Within revTPSS, BiFeO3 (R3m) is found to have a calculated band gap of 0.0 eV.

Within GFN1-xTB (tight binding), SiGe (Pmma, No. 51) (under an applied pressure of 1.5 GPa) is found to have a calculated band gap of 0.0 eV. Experimentally, Si0.5Ge0.5 (alloy, amorphous) has an optical gap of 1.43 eV (film, hydrogenated a-Si,Ge:H, about 50 at.% Ge, magnetron sputtered, Tauc plot).

Within DFT (PBEsol), LaSc2S4I (P4/mmm) (-1% uniaxial strain along [100]) is found to have a calculated band gap of 0.7 eV.

Within DFT (r2SCAN), Al<sub>2</sub>PAs (Pmn2<sub>1</sub>, No. 31) is found to have a calculated band gap of 1.7 eV.

Within B3PW91, Cu<sub>3</sub>TeS<sub>3</sub>Cl (R3m, No. 160) (biaxial ε<sub>∥</sub> = +3%, (0001) plane) is found to have a calculated band gap of 1.4 eV.

Hf<sub>4</sub>SSe<sub>5</sub>Te<sub>2</sub> (Pm, No. 6) was studied in r²SCAN+rVV10, where its calculated band gap equals 0.0 eV.

Co<sub>3</sub>Pd (Imm2, No. 44) (ferromagnetically ordered) was studied in DFT (r2SCAN), where its calculated band gap equals 0.0 eV.

Li2MnO2F (Cc) (+2% biaxial strain in the (001) plane) was studied in HSEsol, where its calculated band gap equals 1.9 eV.

HfZrS<sub>2</sub>Se<sub>2</sub> (P3m1, No. 156) ((0001) in-plane biaxial strain of +2.4%, no out-of-plane cell relaxation) was studied in DFT (LDA), where its calculated band gap equals 0.5 eV.

A 2D slab of SnBiSbTe<sub>4</sub> (in-plane uniaxial ε = +1%, ⊥ shortest lattice translation) was studied in DFT (PBEsol), where its calculated band gap equals 0.7 eV.

In3Te2S (I4/mmm) (at 1.5 GPa) was studied in DFT (PBEsol), where its calculated band gap equals 0.0 eV.

Within DFT (PBEsol), Ga<sub>2</sub>Si<sub>2</sub>O<sub>7</sub> (C2/c, No. 15) is found to have a calculated band gap of 3.9 eV.

Within PBE0, Cd<sub>2</sub>GaTaAs<sub>4</sub> (Pmm2, No. 25) is found to have a calculated band gap of 1.1 eV.

Within hybrid DFT (HSE06), WVO<sub>4</sub> (Cmmm, No. 65) (magnetic moments reversed on every other (010) plane) is found to have a calculated band gap of 0.0 eV.

Within DFT (r2SCAN), TaRuNiCo (Pmmm, No. 47) is found to have a calculated band gap of 0.0 eV.

Within HSE06+D3(BJ)-ATM+SOC, MgZnSe<sub>2</sub> (R3m, No. 160) is found to have a calculated band gap of 2.6 eV.